Calculated properties

According to SevenNet-l3i5 (machine-learned potential), Ba2TiSnS6 in No. 99 (remark: doubtful: the cell and its end members may not have kept one structure) has an enthalpy of mixing ΔH_mix from the P4mm end members BaTiS3 and BaSnS3 of 34.41 meV atom⁻¹.